Calculated properties

cubic Ir1 Sb1 Te1 [P2_13], +2% biaxial strain parallel to (111), zero out-of-plane strain by MACE-MPA-0+D3(BJ) (machine-learned potential) => E_strain 17.17 meV atom⁻¹, half-trace of the in-plane stress tensor (compression negative) 5.906 GPa
rhombohedral C1 Si8 Sn1 [R3m] by GFN1-xTB (tight binding) => density of states N(E) averaged over approximately EF ± 0.2 eV 0.161 states/eV per atom
AgTeS2 [Pmn21], at 2 GPa by r2SCAN+D3(BJ)-ATM => cell volume per atom 22.8 Å³ per atom
cubic Cr1 Ga1 [Pm-3m], +1.6% [111] uniaxial strain by DFT-PBEsol => calculated energy band gap 0.00 eV
hexagonal Lu1 Ti1 Zr6 [P-6m2] by SCAN => calculated energy band gap 0.00 eV
tetragonal Al3 Ti4 V1 [I4/mmm] by DFT-PBEsol => cell volume per atom 15.5 Å³ per atom
MgPd4Zn2Ga [Cmmm], at 16 GPa by DFT-PBEsol => density of states N(E) averaged over approximately EF ± 0.4 eV 0.271 states/eV per atom
tetragonal Br1 Cl5 Cs2 Mn1 [I4mm], 120° spin spiral by HSE12s => maximum local spin moment 3.567 μ_B, energy relative to the ferromagnetically initialized state -3.928 meV per Mn atom
monoclinic C3 Nb5 Ta1 Te6 [Cm], at the lattice parameters of TaNb5C3Se6 by DFT-r2SCAN => density of states N(E) averaged over approximately EF ± 0.4 eV 0.275 states/eV per atom
orthorhombic Sb2 Se2 Sn1 Te2 [Imm2] by DFT-PBEsol => E_form -0.14 eV per atom
monoclinic Ga2 Sc1 Se6 Y3 [Cm], (100) in-plane biaxial strain of -0.8% by r2SCAN+SOC => density of states N(E) averaged over approximately EF ± 0.4 eV 0.467 states/eV per atom
cubic Cu4 Mg1 Nb1 [F-43m] by PET-OMAD-S (machine-learned potential) => G_VRH 57.09 GPa, modulus of elasticity (Hill average) 149.1 GPa, elastic modulus C11 181.0 GPa, elastic modulus C12 101.6 GPa, elastic modulus C44 72.88 GPa, Poisson's ratio (Voigt–Reuss–Hill average) 0.306
trigonal Ge4 Ni4 Pt3 [P3m1], +2.4% [0001] uniaxial strain by MACE-MPA-0 (machine-learned potential) => cell volume per atom 14.6 Å³ per atom
Ruddlesden–Popper Sr3V2O7 [I4/mmm], under 3 GPa by DFT-PBEsol => density of states N(E) averaged over approximately EF ± 0.4 eV 0.292 states/eV per atom, maximum local spin moment 0.019 μ_B
monoclinic Ag1 Ga1 Mg2 Se1 Te3 [Cm], ordered, space group Cm, 50% unlike pairs by CAM-B3LYP (remark: doubtful: it includes the strain energy of another functional's geometry) => relative energy taking the Cm atomic ordering with 67% unlike-species pairs as zero 22.76 meV atom⁻¹
trigonal ordered Zn0.875Hg0.125Se0.875Te0.125 [P3m1], -2% [0001] uniaxial strain by DFT-HSE06 => lattice parameter a 4.124 Å, c 26.48 Å, mass density 5.700 g/cc, mean NN distance 2.475 Å, min. Zn–1NN distance 2.442 Å, distance from Zn to its farthest first-shell neighbor 2.631 Å
orthorhombic Br2 O4 Pb2 Sn1 Te1 [Amm2], (100) in-plane biaxial strain of +2.4% by DFT-r2SCAN => calculated energy band gap 1.79 eV
CdI3 [C2] by M06-SX => calculated smallest direct gap 3.257 eV
orthorhombic ordered Sr0.5Ca0.5MgZnGe2 [C222] by DFT-PBEsol (remark: doubtful) => density of states N(E) averaged over approximately EF ± 0.2 eV 0.352 states/eV per atom
C10H6Cl2N2S2 [P-1], at 1 GPa by PBEsol+D3(BJ) => calculated smallest direct gap 1.996 eV
hexagonal As2 Ge1 O7 [P6_3/m], at the lattice parameters of SiAs2O7 by DFT-PBEsol => conduction-band effective mass 0.45 m_0
TiSn3S8 [P3m1] by HSE06+D3(BJ) => calculated smallest direct gap 1.520 eV
rhombohedral Cd1 F6 Ir1 [R-3] by DFT-r2SCAN => bulk modulus 29 GPa
monoclinic Hg1 Li2 Se3 Si1 Te1 [Cm] by DFT-PBEsol => mass density 5.048 g/cc, mean NN distance 2.419 Å, lattice parameter a 8.346 Å, lattice parameter b 8.176 Å, c 7.109 Å, lattice parameter β (conventional cell) 124.6 °